First-principles data

gas-phase MoOCl$_3$···AlH(CH$_3$)$_2$ adduct formed prior to ligand exchange to MoH(O)Cl$_2$ and Al(CH$_3$)$_2$Cl, doublet / PBE0-D3(BJ)//ωB97X-D3(BJ) (remark: not checked against measurements) / enthalpy at 298 K with respect to the infinitely separated reactants: -137.1 kJ/mol
product-side complex on the gas-phase pathway from MoOF$_4$ + SiCl(OSiH$_3$)$_3$ to MoOClF$_3$ + SiF(OSiH$_3$)$_3$, singlet; second reactant: a molecular model of a chloride; surface modeled: silica / r2SCAN-D4//ωB97X-D3(BJ) (remark: not checked against measurements) / enthalpy at 298 K with respect to the infinitely separated reactants: -80.0 kJ/mol
exit-channel complex of the gas-phase PtCl2(CO)2 + Zn(C2H5)2 → Pt(C2H5)Cl(CO)2 + Zn(C2H5)Cl ligand exchange, singlet spin state / ωB97M-V//ωB97X-D3(BJ) (remark: not checked against measurements) / enthalpy at 298 K with respect to the infinitely separated reactants: -164.6 kJ/mol
the product complex of the gas-phase silylation MoO2F2 + SiHCl3 → MoO2(SiCl3)F + HF, singlet / PBE0-D3(BJ)//ωB97X-D3(BJ) (remark: not checked against measurements) / enthalpy at 298 K with respect to the infinitely separated reactants: 76.3 kJ/mol
the reactant complex of the gas-phase reaction Hf(CH3O)(MeCp)2(CH3) + SiH3NHSiH3 → Hf(N(SiH3)2)(CH3O)(MeCp)(CH3) + MeCpH, singlet; second reactant: a molecular model of an imide bridge; surface modeled: silicon nitride; MeCpH: 1-methylcyclopentadiene / ωB97M-V//ωB97X-D3(BJ) (remark: not checked against measurements) / enthalpy at 298 K with respect to the infinitely separated reactants: -32.1 kJ/mol
the reactant complex of the gas-phase reaction MoH2Cp2 + B(OH)(OSiH3)2 → MoH(OB(OSiH3)2)Cp2 + H2, singlet; second reactant: a molecular model of boron's hydroxyl; surface modeled: silica / r2SCAN-D4//ωB97X-D3(BJ) (remark: not checked against measurements) / enthalpy at 298 K with respect to the infinitely separated reactants: -36.8 kJ/mol
prereaction complex for gas-phase formation of Mo(CH$_3$O)Cl$_4$ and HCl from MoCl$_5$ and CH$_3$OH by protonolysis, doublet / ωB97M-V//ωB97X-D3(BJ) (remark: not checked against measurements) / enthalpy at 298 K with respect to the infinitely separated reactants: -70.4 kJ/mol
product adduct in the gas-phase ligand-exchange reaction of GaF$_3$ with TiCl$_4$ to give GaClF$_2$ and TiCl$_3$F, singlet / ωB97M-V//ωB97X-D3(BJ) (remark: not checked against measurements) / enthalpy at 298 K with respect to the infinitely separated reactants: -167.7 kJ/mol
post-reactive complex in the gas-phase abstraction reaction of WBr5 with SiH3 to give WBr4 and SiH3Br, spin triplet / r2SCAN-D4//ωB97X-D3(BJ) (remark: not checked against measurements; strong spin-orbit coupling is left out) / enthalpy at 298 K with respect to the infinitely separated reactants: -194.6 kJ/mol
the reactant complex of the gas-phase oxidative addition Ir(EtCp) + HCl → IrH(EtCp)Cl, triplet / ωB97M-V//ωB97X-D3(BJ) (remark: not checked against measurements; strong spin-orbit coupling is left out) / enthalpy at 298 K with respect to the infinitely separated reactants: -84.2 kJ/mol
an intermediate of the gas-phase oxidative addition Rh(MeCp) + Si2H6 → Rh(MeCp)(SiH3)2, triplet, with both the old and the new bonds / PBE0-D3(BJ)//ωB97X-D3(BJ) (remark: not checked against measurements) / enthalpy at 298 K with respect to the infinitely separated reactants: -153.0 kJ/mol
the reactant complex of the gas-phase reaction Mo(MeCp)(CO)(NO) + Si(NH2)4 → MoH(NHSi(NH2)3)(MeCp)(CO)(NO), singlet; second reactant: a molecular model of an amino group; surface modeled: silicon nitride / ωB97M-V//ωB97X-D3(BJ) (remark: not checked against measurements) / enthalpy at 298 K with respect to the infinitely separated reactants: -156.8 kJ/mol
intermediate of the gas-phase ligand exchange Ru(CH3)Cp(CO)2 + AlH3 → RuH(CH3)(CO)2 + AlH2Cp, singlet, with both the old and the new bonds / ωB97M-V//ωB97X-D3(BJ) (remark: not checked against measurements) / enthalpy at 298 K with respect to the infinitely separated reactants: -67.5 kJ/mol
the reactant complex of the gas-phase reaction Ru(dmbd)(CO)2 + Si(OH)(NH2)3 → RuH(OSi(NH2)3)(dmbd)(CO)2, singlet; second reactant: a molecular model of a silanol on nitride; surface modeled: silicon nitride; dmbd: 2,3-dimethylbutadiene / PBE0-D3(BJ)//ωB97X-D3(BJ) (remark: not checked against measurements) / enthalpy at 298 K with respect to the infinitely separated reactants: -114.1 kJ/mol
the reactant complex of the gas-phase ligand exchange WCl6 + AlI3 → WCl5I + AlClI2, singlet / PBE0-D3(BJ)//ωB97X-D3(BJ) (remark: not checked against measurements) / enthalpy at 298 K with respect to the infinitely separated reactants: -56.6 kJ/mol
reactant complex of the gas-phase reaction HfCpCl3 + Si(OH)(NH2)3 → Hf(OSi(NH2)3)CpCl2 + HCl, singlet; second reactant: a molecular model of a silanol on nitride; surface modeled: silicon nitride / PW6B95-D3(BJ)//ωB97X-D3(BJ) (remark: not checked against measurements) / enthalpy at 298 K with respect to the infinitely separated reactants: -109.0 kJ/mol